r2SCAN with a full core hole predicts that an O atom (neighbours Ga at 1.83 Å (which has 4 O), Ga at 1.93 Å (5 O), Ga at 1.99 Å (5 O); 2.71 Å from the defect) at an O vacancy (charge +2; the missing O was bonded to 1 In and 2 Ga; nearest metals In at 2.0 Å, Ga at 2.7 Å, Ga at 3.0 Å, Ga at 3.2 Å and Ga at 3.7 Å) in a-InGaZnO4 at a low density of 4.75 g/cm³ (remark: such values missed their lab check; a learned potential made the glass; includes a lasting rearrangement of the glass) has an O K-edge XAS onset shift vs. the same atom in the defect-free structure of -0.64 eV and a shift in the center of gravity of the O K-edge absorption relative to the same atom without the defect of 0.14 eV.
transition-state theory on r2SCAN+rVV10 gives the reaction O-H* + O-GaMe2* → (O)2GaMe* + CH4 (later ligand exchange; following O-H* + GaMe3 → O-GaMe2* + CH4; the grafted Ga is bonded to two O of the surface) on hydroxylated m-HfO2(001) with 7.6 bridging OH per nm² (1.06 nm² cell) (remark: this method missed its lab check on barriers; may be largely strain) a base-10 logarithm of the rate constant in s⁻¹ for crossing the activation barrier at 100 °C of -7.8, a base-10 logarithm of the rate constant in s⁻¹ for crossing the activation barrier at 200 °C of -3.6, a base-10 logarithm of the rate constant in s⁻¹ for crossing the activation barrier at 300 °C of -0.8 and a base-10 logarithm of the rate constant in s⁻¹ for crossing the activation barrier at 400 °C of 1.1.